With r2SCAN molecular dynamics, we obtain for the recoil ejection of SiF from the surface of F-substituted Cl:Si(100)-(2×1) (0.8 F/nm² replacing Cl, originally one Cl per dimer atom) (kick along the outward normal to the group SiF as a whole, which has 3 Si-Si bonds to the surface and whose Si lies 1.95 Å below the highest atom, 1.18 nm² cell at 0 K, one trajectory after a recoil of 8.288 eV) a maximum substrate atom displacement at the moment of SiF escape of 0.88 Å.

With r2SCAN molecular dynamics, we obtain for the recoil ejection of TiF from the surface of bare TiN(100) modified by 3:1 F-for-N replacement (1.4/nm²) (kick along the outward normal to the group TiF as a whole, which has 4 Ti-N and 1 Ti-F bonds to the surface and whose Ti lies 1.79 Å below the highest atom, 0.71 nm² cell at 0 K, one trajectory after a recoil of 8.397 eV) a maximum substrate atom displacement at the moment of TiF escape of 0.21 Å.

With r2SCAN molecular dynamics, we obtain for the recoil ejection of H2O from the surface of hydroxylated monoclinic HfO2(001), with 7.6 bridging OH per nm², then modified (added HCl: 5.7 per nm²) (kick along the outward normal to the group H2O as a whole, which has 1 O-Hf bond to the surface and whose O lies 1.14 Å below the highest atom, 1.06 nm² cell at 0 K, one trajectory after a recoil of 1.915 eV) (remark: may be off, as the trajectory didn't conserve energy well) a maximum substrate atom displacement at the moment of H2O escape of 0.42 Å.

Calculations on the recoil ejection of GeHSiF3 from the surface of H-passivated Si0.5Ge0.5(100)-2×1 (one H on every dimer atom) after an uptake of 3.3 HF/nm² (kick along the outward normal to the group GeHSiF3 as a whole, which has 2 Ge-Ge bonds to the surface and whose Ge lies 3.13 Å below the highest atom, 1.22 nm² cell at 0 K, one trajectory after a recoil of 6.279 eV) with r2SCAN molecular dynamics yield a maximum substrate atom displacement at the moment of GeHSiF3 escape of 1.42 Å.